{"formula": "ordered Hf0.5Zr0.5O2", "sg": "Pc", "case": "substitutional rhodium impurity at the hafnium site, polar orthorhombic phase, Hf and Zr in alternate (001) planes, charge -2, spin 1/2, about C1 symmetry, nucleus: O with 1 Hf at 2.13 Å, 1 Rh at 2.13 Å and 2 Zr at 2.15 to 2.22 Å, 2.13 Å from the atom with the most spin", "xc": "DD-PBE0 on HSE06 geometries", "¹⁷O A_iso [MHz]": -10.4, "¹⁷O anisotropic HFCC A_aniso (A∥ = A_iso + 2A_aniso) [MHz]": -1.71, "CQ(¹⁷O) [MHz]": -1.89, "net spin within the atom's Voronoi cell [electrons]": 0.005}